First-principles data

SrAl2S2Se2 in Cccm by DFT-PBEsol => m_h* (harmonic average over directions) 0.744 m0, Voigt–Reuss–Hill shear modulus 22.78 GPa, Young's modulus (Voigt–Reuss–Hill average) 56.86 GPa, maximum zone-centre vibrational frequency of the computational cell 474.8 cm^-1, VRH Poisson's ratio 0.248, polycrystalline longitudinal elastic wave velocity v_l 4.394 km/s
AgMgCl₃ in P-31m, no. 162 by DFT (LDA) => m_h* (harmonic average over directions) 2.224 m0
Cu₂RbFrTe₂ in Cm, no. 8 by r2SCAN+rVV10 (remark: doubtful) => m_h* (harmonic average over directions) 0.445 m0
PbInTlHgBr₄ in Cm, no. 8 by MS0 => m_h* (harmonic average over directions) 0.706 m0
GaInSSe in P3m1, no. 156, two-dimensional structure, thickness of 4 layers by r2SCAN+D3(BJ)-ATM => m_h* (harmonic average over directions) 3.057 m0
Cs4PbGe3Sb4 in Cm by DFT-PBEsol (remark: doubtful: the gap is so narrow that the bands may be inverted) => m_h* (harmonic average over directions) 0.194 m0
Pb₅SnS₃Te₂Se in Cm, no. 8 by DFT-PBEsol (remark: doubtful: the gap is so narrow that the bands may be inverted) => m_h* (harmonic average over directions) 0.107 m0
Pb₃GeSe₄ in Pm, no. 6 by rVV10 (remark: doubtful: the gap is so narrow that the bands may be inverted) => m_h* (harmonic average over directions) 0.221 m0
MgRb₂ClBr₃ in Immm, no. 71 by MS-B86bl (remark: doubtful) => m_h* (harmonic average over directions) 2.381 m0
BiCs₆SbTe₆ in R3m, no. 160 by DFT-HSE06 => m_h* (harmonic average over directions) 1.318 m0, Cs₃SbTe₃–Cs₃BiTe₃ mixing energy (R3m endmembers as reference) 0.536 meV per atom
WAg₂Se₄ in I-42m, no. 121 by vdW-DF3-opt1 => m_h* (harmonic average over directions) 0.681 m0
NbK₂FrO₄ in I-42m, no. 121 by vdW-DF-cx => m_h* (harmonic average over directions) 2.680 m0
MgFr₂SeS in Ima2, no. 46 by MS-PBEl => m_h* (harmonic average over directions) 1.550 m0, Fr₂MgS₂–Fr₂MgSe₂ mixing energy (Ibam endmembers as reference) 2.888 meV per atom
Sn₂Mg₂GeO₈ in C2, no. 5 by DFT-PBEsol (remark: doubtful) => m_h* (harmonic average over directions) 2.525 m0
ordered MoSe₁.₅Te₀.₅ in C2/m, no. 12 by rVV10 => m_h* (harmonic average over directions) 1.196 m0, Voigt–Reuss–Hill shear modulus 28.74 GPa, Young's modulus (Voigt–Reuss–Hill average) 71.43 GPa, VRH Poisson's ratio 0.243
Cu₂SrBaO₃ in P-1, no. 2 by DFT-PBEsol (remark: doubtful) => m_h* (harmonic average over directions) 3.700 m0